Simulation summary

Within DFT-LDA, an antiparallel bilayer of MgCl2 on PtSe2 halfway between AbC AcB and AbC BaC stacking (registry given bottom first, anions in caps, strained to a shared lattice constant a) (remark: not checked against measurements) is found to have an energy referenced to the AbC AcB stacking order of 10.50 meV per unit cell, an interlayer distance between facing atomic planes of 3.166 Å and a potential step (top vacuum minus bottom vacuum) of 184.0 mV.
Manganese diffusion by exchange with a vacancy in CMo in P-6m2, no. 187 (Mo-site substitutional–vacancy pair, vacancy also on the Mo site) was studied in PBEsol on r²SCAN geometries, where its Mn magnetic moment at the saddle point equals 0.81 μB.
Within r²SCAN+rVV10, the reaction Ge2H5* → GeH2* + GeH3* (decomposition of an adsorbed fragment; the group's GeH3 moves to a surface Si atom that is two bonds from its site, and its Ge atom bonds to a surface Si atom that is three or more bonds from its site) at the two atoms of one dimer (Si-Ge2H5 and Si-H) on otherwise clean Si(001)-(2×1) surface (cell cross-section 2.36 nm² parallel to the surface) (remark: not checked against measurements; other bonds change too; the reference surface relaxed to a lower form; the surface rearranged as it relaxed) is found to have a net energy change on reaction, ΔE of -0.28 eV.
An oxygen interstitial defect in CTi in Fm-3m, no. 225 (energetically most favorable site, O dislodges C and takes its place, 6 Ti and 1 C around O, host C moved off regular sites, for H2O decomposing to dissolved O and free H2) was studied in r²SCAN+rVV10 on rescaled r²SCAN geometries (remark: not checked against measurements), where its solution energy without ZPE correction equals 1.27 eV and its energy of dissolution (r2SCAN ZPVE included) equals 1.04 eV.
the reaction 10 Ti(CH3)Cl3(g) + Si2Cl6(g) + 5 H2(g) → TiSi2(s) + 9 TiCl4(g) + 10 CH4(g) was studied in r²SCAN+rVV10//rev-vdW-DF2 (remark: this method missed its lab check, putting depositions too far uphill), where its electronic contribution to the reaction energy equals -10.97 eV, its Gibbs free energy of reaction at 200 °C and 1 bar partial pressure of each gas equals -10.68 eV, its Gibbs free energy of reaction at 300 °C and 1 bar partial pressure of each gas equals -10.81 eV and its Gibbs free energy of reaction at 400 °C and 1 bar partial pressure of each gas equals -10.89 eV.
Within r²SCAN with semicore states, an O atom (bonded to 3 In and 1 Ga at 1.90 to 2.56 Å) in amorphous In-Ga mixed oxide with a molar In-to-Ga ratio of 2:1 (defect-free quenched configuration #3) (remark: such values missed their lab check; a learned potential made the glass) is found to have a nuclear quadrupole coupling constant C_Q of ¹⁷O of 3.08 MHz.
Within HSE06 hybrid DFT, a •In≡P2O dangling bond with an added H, near the HfO2/InP(001) interface with In termination (1.0 Å into InP from its cation-terminated (001) underside, which forms interface 2 with HfO2) (remark: one site in one model; the carrier is trapped on other atoms nearby; a lower structure may be missing; a form with H as a separate proton is probably lower; not checked against measurements) is found to have a dissociation energy for release of a free H atom, defect charge q = 0 in both initial and final states of 2.40 eV.
interstitial oxygen close to the interface of Al2O3 with the (0001) face of 4H-SiC (0.4 Å into the amorphous Al2O3 from interface 2, the C face, (000-1), of 4H-SiC against Al2O3, bonded to 3 Si at charge +2, bonded to 2 Al + 1 C at charge -2) was studied in TASK (remark: one site in one model; a metastable level in HSE06; includes a wider rearrangement of the stack; the defect moves or rebonds away from this site; the same calculation in HSE06 missed its lab check), where its trap energy E_T − E_V for the 0/-2 transition, with E_V of 4H-SiC equals 0.02 eV.
An O atom (bonded to 4 In; to 3 In without the defect; 3.93 Å from the defect) at an O vacancy (charge +2; the missing O was bonded to 2 In and 2 Zn; nearest metals Zn at 2.1 Å, In at 2.2 Å, In at 2.3 Å, Zn at 2.5 Å and Ga at 2.7 Å) in amorphous InGaZnO4 (cooled at 3 K/ps) was studied in r2SCAN meta-GGA (remark: such values missed their lab check; a learned potential made the glass; includes a lasting rearrangement of the glass), where its nuclear quadrupole coupling constant C_Q of ¹⁷O equals 2.85 MHz and its quadrupolar asymmetry equals 0.54.
The band of the torsion of NH2 bonded to Mo (mixed with the skeletal bend at Mo bonded to two Cl, N and two O; wag of NH2 bonded to Mo; one mode per cell) at the reacting site after the step O-MoOCl3* + NH3 → O-MoOCl2(NH2)* + HCl (earlier: MoOCl4 binds at O-H and loses Cl as HCl) on α-cristobalite SiO2(101) with 4.9 single silanols per nm² (1.6 nm² cell) was studied in r²SCAN+rVV10 (remark: not checked against measurements; the product may have lower forms; less sure, as it couples to atoms that were held), where its IR intensity per cell with the field normal to the surface equals 21 km/mol.
Within r2SCAN meta-GGA, a Zn atom (neighbours O at 1.93 and 1.95 Å; nearest metal Zn at 2.69 Å; 3.19 Å from the defect) with the most spin in its sphere at an O vacancy holding one H (charge 0; as H on metal; the missing O was bonded to 1 In and 2 Zn; nearest metals Zn at 1.8 Å, Zn at 1.9 Å, In at 2.7 Å, Zn at 3.2 Å and Zn at 3.7 Å) in amorphous In-Zn mixed oxide with a molar In-to-Zn ratio of 1:1 (remark: not checked against measurements; a learned potential made the glass; the isotropic part lacks core polarization; this form is never the stable one in HSE06) is found to have an isotropic value of the ⁶⁷Zn hyperfine A tensor of 640 MHz, a principal ⁶⁷Zn HFCC (smallest in magnitude) of 629 MHz, a principal ⁶⁷Zn hyperfine coupling constant of intermediate magnitude of 629 MHz and a zinc-67 principal hyperfine parameter A of largest magnitude of 661 MHz.
a regular Si-Si bond with added N near the interface of SiO2 on Si(001) (0.2 Å into the amorphous SiO2 from interface 2) was studied in HSE06 hybrid DFT (remark: one site in one model; the defect moves or rebonds away from this site; not checked against measurements), where its N binding energy with respect to the isolated atom, Fermi energy at the valence-band edge of Si (positive if binding is favourable) equals 5.66 eV and its binding energy relative to an isolated N atom with the Fermi level at Si midgap (positive = bound) equals 5.09 eV.
Within r²SCAN ΔSCF, a Zn atom (neighbours O at 1.89, 1.93, 1.96 and 2.06 Å; nearest metal Zn at 2.68 Å; 2.51 Å from the defect) at interstitial H (charge +1; as a hydroxyl; nearest metals Zn at 2.3 Å, Zn at 2.5 Å, Zn at 2.5 Å, Zn at 2.5 Å and In at 2.6 Å) in amorphous In-Zn mixed oxide with a molar In-to-Zn ratio of 1:3 (remark: not checked against measurements; a learned potential made the glass; without the cell's charged background, about 0.2 eV higher per unit of positive charge) is found to have a Zn 2p core-level shift (CLS) from the mean Zn binding energy in the pristine film of 0.30 eV.
the aqueous oxidation of the Si-Sb bond of SiH2(OH)-SbH2 (a cluster model of antimony-doped silicon) by peracetic acid (3 further explicit waters, etchant at 1 mol/L, an alternative to the lowest path found, multistep oxidation) was studied in r²SCAN-D4/SMD//B3LYP-D4 (remark: this method missed its lab check), where its Δ‡G at 25 °C (greatest increase from the reactants or any preceding local minimum) equals 88.8 kJ mol⁻¹.
Within LAK ΔSCF on r²SCAN geometries, the metal atom (of those within 4 Å) whose 1s level changes most at an O vacancy (charge +2) in amorphous In-Ga-Zn oxide (In:Ga:Zn = 1:1:2) (remark: not checked against measurements; a learned potential made the glass; some sites include a lasting rearrangement of the glass) is found to have a site-to-site variation (1σ) in the Zn 2p core-level shift across the 22 sites where the atom in question is Zn of 0.27 eV.
Within harmonic transition-state theory on RPBE//rev-vdW-DF2, WO2(ads) → WO(ads) + O(ads) on tetragonal WSi2(112) (Si termination, Si precoverage 16.9 nm⁻²) (1.24 nm² of surface per periodic cell) (remark: the surface itself rearranges; an adsorbed state may be short-lived; the layer has a lower arrangement that the search missed) is found to have a lg(k_fwd/s⁻¹) at 200 °C of 12.8, a lg(k_fwd/s⁻¹) at 300 °C of 12.8 and a lg(k_fwd/s⁻¹) at 400 °C of 12.8.
Within optB88-vdW//rev-vdW-DF2, the dissociation of adsorbed CH3CH2OH into adsorbed CH3CH2O and H on CH2CHCH2-precovered Rh(111) (3.0 CH2CHCH2 per nm²) (1.01 nm² of surface per periodic cell) (remark: the same calculation in rev-vdW-DF2 missed its lab check on clean surfaces' barriers) is found to have an energy barrier for the surface reaction from the adsorbed initial state of 0.73 eV and a transition-state energy relative to the separately adsorbed products of 0.85 eV.
Within r2SCAN meta-GGA, Ta diffusion along the Σ11 symmetric tilt grain boundary of fcc Ir with boundary plane (113) and tilt axis [1-10] (remark: this method missed its lab check) is found to have a segregation energy, E_seg, with respect to the most stable bulk site in Ir (negative for attraction) of -0.06 eV.
A C atom (bonded to 3 Si at 1.77 to 1.78 Å; 2.1 Å from the defect's centre; 5.1 Å into the 4H-SiC from the interface) at a Si vacancy (charge -3; spin moment 1 μB; 6.8 Å into the 4H-SiC from the interface) in a stack of heterostructure of SiO2 on 4H-SiC with (11-20) substrate orientation was studied in r²SCAN ΔSCF on HSE06 geometries (remark: atoms' shifts narrowly missed their lab check; one small model of the interface; the mean of any spin-split line), where its C 1s core-level shift relative to the same atom in the defect-free structure equals -3.08 eV.
The etch step (*Si)3CH + H(g) → (*Si)2CH2 + *Si• (H• breaking the C-Si back bond, from the C side) on 4H-SiC(000-1) with a monolayer of H (one on each outermost C atom) (computational cell spanning 0.98 nm² in the surface plane) was studied in r²SCAN+rVV10 (remark: on the hexagonally stacked one of this polytype's two terraces), where its μ_⊥(products adsorbed) − μ_⊥(initial surface) per cell, positive toward the vacuum equals -0.03 e Å.
Within r²SCAN on r²SCAN+rVV10 geometries, a Si atom (in C4H12NSi; bonded to 2 H and N, and to N of the surface) of the adsorbed product of the step SiH2(NHtBu)2 → SiH2(NHtBu)* + NHtBu* on pristine TiN(100) (surface concentration Γ = 0.86 nm⁻²) (remark: the program warned about the relaxation's electronic state; the product may have lower forms; the hole is probably overscreened in this small cell) is found to have a final-state partial charge on Si from Bader analysis, including the charge of the core hole of 2.13 e and a Bader electron gain ΔN of the adsorbate in response to core ionization (overestimates the transferred charge) of 0.85.
Within binary-encounter-Bethe (BEB) theory on G0W0 levels//ωB97X-D3(BJ), gaseous F3NO (name: trifluoramine oxide) (remark: not checked against measurements) is found to have a total electron-impact ionization cross section Q_ion(200 eV) of 6.05 Å², a total electron-impact ionization cross section Q_ion(500 eV) of 4.06 Å² and a total electron-impact ionization cross section Q_ion(1000 eV) of 2.60 Å².
Within r²SCAN with HSE06 band edges, a rhenium-for-zinc substitution in ordered Mg0.125Zn0.875Se in F-43m, no. 216 (chemically ordered alloy, 4b position with a first shell of 4 Se at a mean radius of 2.47 Å, μ − μ_element = 0 eV for Re and 0 eV for Zn) (remark: the defect may not keep this charge in a larger cell; an unsure finite-size correction; not checked against measurements) is found to have an E_f(q = +4, E_F = E_VBM) of 2.91 eV.
A gold-for-indium substitution in c-In2O3 (charge +1, spin 1/2, on the In site with 6 O at a mean 2.18 Å, about Ci symmetry, nucleus: In with 6 O at 2.12 to 2.27 Å, 3.38 Å from the atom with the most spin, mean of 2 alike) was studied in r²SCAN on HSE06 geometries (remark: this charge is never the stable one; the sign means little, as η is near 1), where its indium-115 quadrupole coupling constant eQV_zz/h equals 80.1 MHz.